DFT results

Task: estimate the r2SCAN result for Cu segregant at the Ti-terminated Rh(111)/TiN(111) coincidence interface (energetically preferred site, 1.00 nm² of interface per solute atom, 16:13 surface cells matched at 13.9°, mismatch strain of -0.4% and -0.4% taken up by TiN) (remark: an idealized interface, with no sites tried inside the TiN).
Answer: distance from the Cu solute to the nearest Rh atom 2.66 Å, Bader charge of the Cu solute 0.23 e, magnetic moment of the Cu solute (Hirshfeld) 0.00 Bohr magnetons and Voronoi volume of the Cu solute 13.9 Å³